{"formula": "Li3CrV2O6", "sg": "C2/m", "xc": "r²SCAN+U", "ρ [g/cm³]": 4.22, "energy above the convex hull of competing phases [meV/atom]": 2}
{"formula": "Ba3AlAs3", "sg": "Cmce", "xc": "HSE", "calculated minimum direct band gap [eV]": 1.31}
{"formula": "Zr", "sg": "Fm-3m", "xc": "r²SCAN", "ρ [g/cm³]": 6.49, "energy above the convex hull of competing phases [meV/atom]": 70, "cohesive energy (E_coh) [eV per atom]": 5.62, "electronic DOS g(EF) [per eV per atom]": 1.43, "experiment": "Zr (P63/mmc): cohesive energy = 6.31 eV per atom (heat of atomization); Zr (α, P63/mmc): density = 6.5 g/cm³"}
{"formula": "CdAuO2", "sg": "P-1", "xc": "HSE", "formation energy per atom [eV per atom]": -0.52}
{"formula": "ordered CdSn0.5Si0.5N2", "sg": "Pmn21", "xc": "r²SCAN", "calculated bandgap [eV]": 0.52}
{"formula": "MgCd2Se2S", "sg": "Cmc21", "case": "(010) surface", "xc": "r²SCAN", "surface energy per unit area [J/m²]": 0.42}
{"formula": "Rb2SrSnTe4", "sg": "I-42m", "xc": "r²SCAN", "formation energy per atom [eV per atom]": -1.12}
{"formula": "CsInI2", "sg": "P21/c", "xc": "r²SCAN+rVV10", "ρ [g/cm³]": 4.57, "energy above the convex hull of competing phases [meV/atom]": 41, "cohesive energy (E_coh) [eV per atom]": 2.70}